First-principles data

Calculations on EtCOOH adsorbed on bare Rh(111) (coverage 1.01 per nm², intact) with vdW-DF2 yield a shortest O-Rh bond length between adsorbate and surface of 2.24 Å.